DFT results

According to r2SCAN+SOC, triclinic C10H8N2O3S in P-1, no. 2 has an energy separation of the spin-split valence bands of 0.00 meV, a linear-in-k valence-band spin-splitting parameter of 0.00 eV Å, a conduction band spin-splitting energy of 0.00 meV and a coefficient α of the linear-in-k spin splitting in the conduction band of 0.00 eV Å. According to DFT (r2SCAN), BaAlF5 in P212121 has a Ba 5p electron count per atom (filled states) of 5.9, a barium 5p band centre (filled states only, valence band top at zero) of -8.25 eV, an Al 3p electron count per atom (filled states) of 0.5, an aluminum 3p band centre (filled states only, valence band top at zero) of -3.14 eV, a F 2p electron count per atom (filled states) of 5.7 and a fluorine 2p band centre (filled states only, valence band top at zero) of -1.55 eV. At the r2SCAN+rVV10 level, tetragonal Y2Sc2BiSb in I4mm, no. 107 shows an Y 4d electron count per atom (filled states) of 2.2, a band center ε_4d − E_F of occupied Y states of -2.03 eV, a Sc 3d electron count per atom (filled states) of 1.9, a band center ε_3d − E_F of occupied Sc states of -1.30 eV, a Bi 6s electron count per atom (filled states) of 1.6 and a band center ε_6s − E_F of occupied Bi states of -11.67 eV. At the r2SCAN+SOC level, triclinic Na2Mg(SeO4)2·2H2O in P-1, no. 2 shows a r2SCAN band gap with spin-orbit coupling of 4.60 eV.